Calculated properties

A Cd substitutional on Al (Cd_Al) in wurtzite AlN (P6_3mc, no. 186) (charge 0, spin 1/2, about C3v symmetry, nucleus: Al with 4 N at 1.89 to 1.90 Å, 2.8 Å from the atom with the most spin) was studied in PBEsol on HSE06 geometries, where its quadrupole coupling eQVzz/h of ²⁷Al equals 1.57 MHz and its net spin on the atom (in its Voronoi cell) equals -0.001 electrons.
Within PBEsol on HSE06 geometries, the N-N pair (N_O–N_O) in theta-Al2O3 (C2/m, no. 12) (charge -1, spin 1/2, on the O site with 3 Al at a mean 1.79 Å and the O site with 3 Al at a mean 1.79 Å, about C2h symmetry, nucleus: Al with 3 O at 1.77 to 1.80 Å and 1 N at 1.78 Å, 1.78 Å from the atom with the most spin, mean of 4 alike) (remark: this charge is never the stable one) is found to have a quadrupole coupling eQVzz/h of ²⁷Al of -8.22 MHz and a net spin on the atom (in its Voronoi cell) of 0.006 electrons.